[r2SCAN+SOC] Sc3Te4 [No. 55], neutral vacancy on the Te sublattice (V_{Te}) (4-fold site), cell size N_atoms = 28: DOS within ~0.4 eV of EF = 0.499 states/eV per atom
[PBEsol] Pd6CuZn2 [No. 69], (100) face, 8.0 Å thin film: calculated Eg = 0.00 eV